Simulation summary

Within r²SCAN+rVV10, gold replacing nickel in Pb₃NiY₅ (space group P6₃/mcm) (site fraction 1/4) is found to have a density of electronic states g(E) within roughly 0.4 eV on either side of the Fermi level of 0.667 states/eV per atom. A neutral aluminum monovacancy in AlCu₂Ta (space group P4mm) (32-atom supercell) was studied in DFT-LDA, where its density of electronic states g(E) within roughly 0.4 eV on either side of the Fermi level equals 0.489 states/eV per atom. A neutral N vacancy in Mn6ZnGeN2 (space group P4/mmm) (40-atom cell) was studied in r2SCAN meta-GGA, where its density of electronic states g(E) within roughly 0.4 eV on either side of the Fermi level equals 0.509 states/eV per atom, its spin polarization ratio near the Fermi energy equals -42.10 %, its cell spin magnetic moment equals 83.39 μB and its maximum site-projected spin moment equals 3.453 μB. Yttrium replacing silver in L12 AgPt₃ (space group Pm3̄m) (25% Y-doped) was studied in vdW-DF-C09, where its density of electronic states g(E) within roughly 0.4 eV on either side of the Fermi level equals 0.858 states/eV per atom. Within HLE17, neutral antisite copper on the indium sublattice (next to 12 Cu and 4 In) in In₃Cu₈Hf (space group P1) (36-atom supercell) is found to have a density of electronic states g(E) within roughly 0.4 eV on either side of the Fermi level of 0.284 states/eV per atom. Within TM, a neutral tungsten monovacancy (site 2 of 3) in MoW₅Ta₂ (space group Pbam) (32-atom supercell) is found to have a density of electronic states g(E) within roughly 0.4 eV on either side of the Fermi level of 0.560 states/eV per atom. Within r²SCAN+rVV10, silicon replacing aluminum in Al₈Cu₃Ru (space group Pm3̄m) (site fraction 1/32) is found to have a density of electronic states g(E) within roughly 0.4 eV on either side of the Fermi level of 0.367 states/eV per atom. A neutral palladium monovacancy in Al₃Pd₂Y (space group P6/mmm) (54-atom supercell) was studied in HSE06 hybrid DFT, where its density of electronic states g(E) within roughly 0.4 eV on either side of the Fermi level equals 0.348 states/eV per atom. Pt₅SSe₉ (space group P3m1) was studied in HSE06+D3(BJ) (remark: doubtful), where its density of electronic states g(E) within roughly 0.4 eV on either side of the Fermi level equals 0.134 states/eV per atom. PdPt₆Ir (space group P4/mmm) was studied in r2SCAN meta-GGA, where its density of electronic states g(E) within roughly 0.4 eV on either side of the Fermi level equals 1.422 states/eV per atom. Within BEEF-vdW, W₃TaS₅Se₃ (space group P3m1) is found to have a density of electronic states g(E) within roughly 0.4 eV on either side of the Fermi level of 0.193 states/eV per atom. Within vdW-DF2, NbZr₃C₂N₂ (space group R3̄m) is found to have a density of electronic states g(E) within roughly 0.4 eV on either side of the Fermi level of 0.323 states/eV per atom.